Computed values

crystal; symmetry; method; result
CeIr3B2; P6/mmm; r2SCAN meta-GGA; heat of formation -0.8 eV per atom
Cs2Re2Se5; R-3c; r2SCAN+rVV10; weight loss as selenium in the first decomposition step 3.4 %
Cl6 Cs2 Po1; No. 225; HSE06 hybrid DFT; calculated band gap 4.0 eV
Cu1 S2 Ti1; No. 164; r2SCAN meta-GGA; "maximum local magnetic moment 0.57 μ_B; saturation magnetisation μ_0M_s 0.15 T; absolute spin polarisation at the Fermi level 41 %; energetic preference for ferromagnetism over the lowest-lying alternative ordering 6 meV per magnetic atom"